Simulation summary

compound  symmetry  case  functional  remark  result
Cu2NiO4Si  P2/m, monoclinic  -  r²SCAN  doubtful  reciprocal of the direction-averaged inverse hole effective mass 1.003 m₀
ScAsS2  C2/c  -  GGA-PBEsol  -  cell volume per atom 21.2 Å³ per atom
AuBa  P63/mmc, hexagonal  -  HSE  -  elastic modulus C33 18.54 GPa; elastic modulus C44 3.97 GPa; frequency of the highest optical mode at Γ in the computed cell 103.7 cm-1; Poisson's ratio from the Hill-averaged bulk and shear moduli 0.337; isotropic aggregate V_P 2.040 km/s; transverse elastic wave velocity in the polycrystal 1.012 km/s
HgSiF6  R-3  -  PET-MAD-S 1.6 (machine-learned potential)  -  softest optical mode frequency at q = 0 (negative if unstable) 104.4 cm-1
Pt2Ag3  R-3m  -  DFT-LDA  -  calculated VBM–CBM gap 0.00 eV
BeZnSe2  P-4m2  -  GGA-PBEsol  without LO-TO splitting  top zone-centre optical mode 516 cm-1
Cd2O4V  C2/m, monoclinic  -  r²SCAN  doubtful  electron band mass 0.36 m₀
Al3BN4  P-43m, cubic  +1% biaxial strain in the (110) plane  HSE  -  calculated VBM–CBM gap 4.51 eV
C3HfTi2  P-3m1, trigonal  -  GGA-PBEsol  -  cell volume per atom 12.8 Å³ per atom
HfTaNbC3  P-3m1  -  PET-OMat-S (machine-learned potential)  -  arithmetic mean of the Voigt and Reuss shear moduli 179.4 GPa; Young's modulus (Voigt–Reuss–Hill average) 442.0 GPa; elastic modulus C11 503.5 GPa; elastic modulus C12 145.6 GPa; elastic modulus C13 175.8 GPa; elastic modulus C33 473.3 GPa
Cu3VS3Se  R3m  +1.5% uniaxial strain along [11-20]  WC  -  E_strain 0.723 meV/atom; axial stress under uniaxial loading (tensile positive) 0.793 GPa
Cd7MgSSe7  P3m1, trigonal  -  PET-MAD-S 1.6 (machine-learned potential)  -  softest optical mode frequency at q = 0 (negative if unstable) 18.65 cm-1
Hf2S6Ti  P-3m1, trigonal  +2% biaxial strain in the (0001) plane, other dimensions held  HSE06+D3  -  calculated smallest valence-to-conduction band gap at the same k-point 1.436 eV; E_strain 8.497 meV/atom; average in-plane stress (σ_xx + σ_yy)/2 (tensile > 0) 3.210 GPa
tin(IV) nitride (Sn3N4)  Pnma, orthorhombic  -  PET-MAD-S 1.6+D3(BJ) (machine-learned potential)  -  cell volume per atom 12.6 Å³ per atom
AsAu2InSe4  P1, triclinic  -  GGA-PBEsol  without LO-TO splitting  top zone-centre optical mode 234 cm-1
IrV  Pm-3m, cubic  -  WC  -  magnetic moment 0.75 μB/atom
AgCa2Se4Y  P2/m, monoclinic  -  MS0  -  enthalpy of formation -1.68 eV per atom
LaTaN2S  P4mm  -  SCAN+rVV10  doubtful  reciprocal of the direction-averaged inverse hole effective mass 2.636 m₀
AlMnPb  I4mm, tetragonal  -  WC  -  magnetic moment 0.99 μB/atom
bismuth oxytelluride (Bi2O2Te)  I4/mmm, tetragonal  -1.6% biaxial strain in the (110) plane  r²SCAN  -  cell volume per atom 19.9 Å³ per atom
CaClO2Sb  P21/m, monoclinic  +2% biaxial strain in the (001) plane, other dimensions held  GW (G0W0 from HSE06)  -  calculated VBM–CBM gap 5.47 eV
Mg2NbIn  P4/mmm  -  HSE  -  cell volume per atom 19.5 Å³ per atom
rocksaline MgMoN2  -  -1% uniaxial strain along [0001]  r²SCAN  -  softest optical mode frequency at q = 0 (negative if unstable) 128.0 cm-1; average lattice thermal conductivity at room temperature 56.72 W m-1 K-1; lattice contribution to the thermal conductivity normal to the c axis at room temperature 68.37 W m-1 K-1; κ_ph ∥ c at room temperature 33.40 W m-1 K-1; mean κ_lat of the monoisotopic crystal at room temperature 70.09 W m-1 K-1
AlTi2  I4/mmm, tetragonal  -  BEEF-vdW  -  electronic density of states near the Fermi level (within about 0.2 eV) 0.666 states/eV per atom; ⟨v_F⟩ 3.079 10⁵ m/s; orientationally averaged unscreened plasma frequency 3.421 eV; ω_p (basal plane) 4.060 eV; bare c-axis plasma frequency ω_p,c 1.460 eV; (ρλ)_avg over directions 15.74 10⁻¹⁶ Ω m²
BrH3S  R3m, rhombohedral  +3% uniaxial strain along [1-100], other dimensions held  r2SCAN+D4  -  E_strain 1.405 meV/atom; axial stress under uniaxial loading (tensile positive) 1.012 GPa
lithium hydride (LiH)  R3m, rhombohedral  -1.5% biaxial strain in the (0001) plane  PET-MAD-S 1.6 (machine-learned potential)  -  E_strain 1.379 meV/atom; average in-plane stress (σ_xx + σ_yy)/2 (tensile > 0) -1.881 GPa
B2CTe  I-42d, tetragonal  -  RPA@r2SCAN  -  enthalpy of formation 0.39 eV per atom
Cu2TiTe3  Imm2  -  GGA-PBEsol  -  compression modulus 60 GPa
Fe3AlNi2  P3m1  -  r²SCAN  -  theoretical density 7.262 g/cm3; mean nearest-neighbour (NN) spacing 2.501 Å; a-axis lattice constant 2.578 Å; c 12.39 Å; avg. NN distance at the Fe site (12 neighbors) 2.590 Å
AlAsIn2Sb2  I-4m2, tetragonal  +4.5% biaxial strain in the (001) plane  GGA-PBEsol  without LO-TO splitting  top zone-centre optical mode 292 cm-1
O12WY6  R-3, rhombohedral  -  rMGGAC  -  calculated smallest valence-to-conduction band gap at the same k-point 3.863 eV
Hg3ZnSe4  R3m  -1% biaxial strain in the (11-20) plane  Stillinger-Weber (force field)  -  cell volume per atom 26.3 Å³ per atom